DFT (LDA) predicts that Zn5SSe2Te2(1 0 0) surface [I-4m2] (4.1 Å thick layer) has an ionization potential of 5.4 eV.

DFT-HSE06 predicts that AuGaTe3(0 1 0) surface [P-1] (19.2 Å thick layer) has an ionization potential of 4.9 eV.

DFT-r2SCAN predicts that HgZn4S3Se2(1 0 0) surface [Imm2] (5.9 Å thick layer) has an ionization potential of 5.9 eV.

r2SCAN+D3(BJ) predicts that the (010) surface of Cd4ZnS4Se [Imm2] (4.1 Å film) has an ionization potential of 6.0 eV.